We ran r²SCAN on Fe4ZrP2 (space group No. 136) and found that its volume-specific absorption cross-section σ_abs/V of a small sphere in H₂O (400–700 nm) is 15 μm²/μm³ and its volume-specific absorption cross-section σ_abs/V of a small sphere in H₂O (700–1350 nm) is 5.4 μm²/μm³.